First-principles data

| compound | space group | case | functional | lowest zone-centre optic mode frequency (negative when imaginary) [1/cm] | direction-averaged optical dielectric constant | mean long-wavelength refractive index |
|---|---|---|---|---|---|---|
| orthorhombic K2PtS2 | #71 | (010) plane strained biaxially by +3%, remaining dimensions unchanged | PBEsol | 76.34 | 5.591 | 2.365 |